DFT results

Compound  Symmetry  System  Theory  Remark  Result  measured
B4 ZnO  -  Cu–N defect pair (CuZn–NO), charge +2, spin 1, about Cs symmetry, nucleus: O with 1 Cu at 1.85 Å and 3 Zn at 1.96 to 2.00 Å, 2.99 Å from the atom with the most spin, mean of 2 alike  DD-PBE0 on HSE06 geometries  -  isotropic ¹⁷O HFCC -10.9 MHz; electron–nuclear dipolar coupling constant T for ¹⁷O (A∥ = A$_{iso}$ + 2T) -6.71 MHz; electric quadrupole interaction constant eQV_zz/h of O-17 -1.12 MHz; Voronoi spin population of the atom 0.071 electrons  -
CoSi  P213  (110) surface, outer planes as cut: Si/Si/CoSi/Co at depths of 0.0/0.4/1.0/1.6 Å  RPBE//rev-vdW-DF2  not checked against measurements  workfunction 4.70 eV  CoSi (P213): work function 4.87 eV (polycrystal)
rearranged form of amorphous SiO2 with OH, then modified (added HF: 0.7 per nm²)  -  recoil ejection of F from the surface, F recoil perpendicular to and away from the surface, site 1.47 Å below the outermost atom, 1 F–Si surface bond, cell area 1.45 nm², 0 K  r2SCAN meta-GGA  not checked against measurements; a learned potential made the glass  neutral F removal energy at frozen geometry 7.09 eV  -
HfZrO$_{4}$  P-1, No. 2  Mg at an interstitial site (Mg$_\text{i}$), alloy with ordered site occupancies  DD-RSH-CAM  the carriers may be the host's own; a lower state may be missing; a further charge may be stable; this method missed its lab check  maximum stable charge state, q$_{max}$ 2 e; lowest stable defect charge state 0.00 e  -
the gas-phase dissociative ionization e⁻ + AsCl2(NEt2) → AsCl2⁺ + NEt2 + 2 e⁻  -  -  ωB97M-V//ωB97X-D3(BJ)  not checked against measurements  thermodynamic threshold (T = 0 K) 11.12 eV  -
amorphous phase of AlN  -  reaction Al-N + NH3 → Al-NH2 + H-N of one molecule with one Al-N bond, one representative scissile bond (1.9 Å), attacked Al centre bound to 4 N, leaving-group N bound to 4 Al at 112°, 116° and 121° to the scissile bond  PBE0-D3(BJ) on r²SCAN+rVV10 geometries  barely checked against measurements; a learned potential made the glass; other bonds change too; probably about 0.2 eV too low, to judge by coupled cluster on molecules; the search is unsure in glasses with a metal; the attacked bond doesn't fully break  TS energy (relative to the isolated molecule and bare glass) 3.83 eV  -
HfCl$_{4}$ on the Ge(100)-(2×1):Cl surface, one Cl on every dimer atom  -  intact molecule, surface coverage 0.78 nm^-2  r²SCAN+rVV10  -  shortest Hf-Cl bond length between adsorbate and surface 2.96 Å; maximum adsorption-induced Hf–Cl bond length change 0.114 Å  -
cubic diamond (C)  -  substitutional Ru (RuC), total spin moment of 1 μB in the +1 charge state and 0 μB in the 0 charge state  r2SCAN meta-GGA  one charge would lose its carrier to a band; this method missed its lab check  transition level ε(+1/0) measured from the VBM -0.31 eV; transition level ε(+1/0) measured down from the CBM 4.67 eV  -
GeSi$_{3}$  P-4m2, No. 115  Si-site Re (ReSi), chemically ordered alloy, 1c lattice site, 4-fold coordinated by Si at an average of 2.36 Å, atoms exchanged with the pure elemental phases  HSE06 hybrid DFT  a hybrid suits this metal reservoir poorly; not checked against measurements  formation energy with the Fermi level at midgap 2.76 eV; favoured charge state with the Fermi energy at the middle of the band gap -1 e; ΔE$_{f}$(q = 0) with the Fermi energy at the VBM 2.90 eV; ΔE$_{f}$(q = -1) with the Fermi energy at the VBM 3.22 eV  -
the gas-phase reaction SnH3(NH2) → SnH2 + NH3  -  -  PBE0-D3(BJ)  -  absolute value of the TS imaginary frequency 1429 1/cm; length of the Sn-H bond being cleaved at the first-order saddle point 1.775 Å; length of the Sn-N bond being cleaved at the first-order saddle point 2.178 Å; d(N-H) of the forming bond in the transition state 1.589 Å  -
gas-phase ion-pair formation e⁻ + MgCpH → MgH⁺ + Cp⁻ + e⁻  -  -  B2GP-PLYP-D3(BJ)//ωB97X-D3(BJ)  not checked against measurements  thermodynamic threshold (T = 0 K) 8.83 eV  -
the gas-phase protolysis WCl6 + (CH3)2NNH2 → W(CH3N(CH3)NH)Cl5 + HCl  -  -  transition-state theory with Eckart tunneling on ωB97M-V//ωB97X-D3(BJ)  this method missed its lab check on rates  decadic logarithm of the fraction of reactive collisions in the infinite-pressure limit at 100 °C -14.4; decadic logarithm of the fraction of reactive collisions in the infinite-pressure limit at 200 °C -12.7; decadic logarithm of the fraction of reactive collisions in the infinite-pressure limit at 300 °C -11.6; decadic logarithm of the fraction of reactive collisions in the infinite-pressure limit at 400 °C -10.7  -